Hf (#194), γ-line for a rigid shift of 1/3[2$\bar{1}$$\bar{1}$0] on the (0001) plane by r2SCAN (remark: not checked against measurements; the true top may lie between two points) => unstable stacking-fault energy, also relaxed sideways 505 mJ/m², normalised shear displacement at the peak of the γ-line, relaxed laterally and along the normal 0.33
GaP (#216), γ-line for a rigid shift of 1/2[1$\bar{1}$0] on the (111) plane, shuffle plane, 3% tension along the slip-plane normal, work done against that constant stress included by r2SCAN (remark: not checked against measurements) => unstable stacking fault energy γ$_{usf}$ with relaxation only normal to the slip plane 1540 mJ/m², u$_{max}$/u$_{slip}$ on the γ-line, with relaxation only perpendicular to the slip plane 0.5, ideal shear strength (atoms relaxed only normal to the slip plane) 13.24 GPa
C (#227), γ-line for a rigid shift of 1/6[11$\bar{2}$] on the (111) plane, glide set, ε$_{xx}$ = ε$_{yy}$ = −2% with z along the slip-plane normal by LDA on r²SCAN geometries (remark: not checked against measurements) => unstable stacking fault energy γ$_{usf}$ with relaxation only normal to the slip plane 6422 mJ/m², generalised stacking fault energy at complete slip, with relaxation restricted to the normal direction 149 mJ/m²
TiO$_{2}$ (#136), shear displacement by [10$\bar{1}$] across the (101) plane, interlayer distance across the slip plane: 0.76 Å by HSE06 on r²SCAN geometries (remark: not checked against measurements; the crystal is soft or unstable, so it depends on the cell's height) => unstable stacking-fault energy, also relaxed sideways 1810 mJ/m²
GaN (P63mc), slip by 1/3[-12-10] on (10-10), between atomic planes 1.84 Å apart, with 10×10²⁰ free electrons per cm³ by r2SCAN (remark: not checked against measurements) => unstable stacking fault energy γ$_{usf}$ with relaxation only normal to the slip plane 2460 mJ/m², u$_{max}$/u$_{slip}$ on the γ-line, with relaxation only perpendicular to the slip plane 0.5, ideal shear strength (atoms relaxed only normal to the slip plane) 25.32 GPa
InSb (F-43m), slip by 1/6[11-2] on (111), in the glide set, under 3% tensile strain along the plane's normal, counting the work against that constant stress by LDA on r²SCAN geometries (remark: not checked against measurements) => unstable stacking fault energy γ$_{usf}$ with relaxation only normal to the slip plane 838 mJ/m², generalised stacking fault energy at complete slip, with relaxation restricted to the normal direction 35.4 mJ/m²
AlSb (#216), γ-line for a rigid shift of 1/6[11$\bar{2}$] on the (111) plane, glide set by PBEsol on r²SCAN geometries (remark: not checked against measurements) => unstable stacking fault energy γ$_{usf}$ with relaxation only normal to the slip plane 1097 mJ/m², generalised stacking fault energy at complete slip, with relaxation restricted to the normal direction 24.0 mJ/m²
PbSe (Fm-3m), slip by 1/2[1-10] on (110) by PBEsol on r²SCAN geometries (remark: not checked against measurements; the crystal is soft or unstable, so it depends on the cell's height) => unstable stacking fault energy γ$_{usf}$ with relaxation only normal to the slip plane 403 mJ/m²
Zn (P63/mmc), slip by 1/3[-1-123] on (11-22) by RPBE on r²SCAN geometries (remark: not checked against measurements) => unstable stacking-fault energy, also relaxed sideways 363 mJ/m²
CdTe (#216), γ-line for a rigid shift of 1/2[1$\bar{1}$0] on the (111) plane, glide set by r2SCAN (remark: not checked against measurements) => unstable stacking fault energy γ$_{usf}$ with relaxation only normal to the slip plane 1625 mJ/m², u$_{max}$/u$_{slip}$ on the γ-line, with relaxation only perpendicular to the slip plane 0.5, ideal shear strength (atoms relaxed only normal to the slip plane) 13.04 GPa
HfN (#225), γ-line for a rigid shift of 1/2[1$\bar{1}$0] on the (110) plane, normal strain of +3% across the plane (positive = tensile), σ$_{⊥}$ held at the resulting value and its work included by LDA on r²SCAN geometries (remark: not checked against measurements) => unstable stacking fault energy γ$_{usf}$ with relaxation only normal to the slip plane 1069 mJ/m²
NiSi$_{2}$ (#225), γ-line for a rigid shift of 1/2[1$\bar{1}$0] on the (111) plane, slip between atomic layers 1.52 Å apart, 2% in-plane biaxial compression by LDA on r²SCAN geometries (remark: not checked against measurements) => unstable stacking fault energy γ$_{usf}$ with relaxation only normal to the slip plane 1026 mJ/m²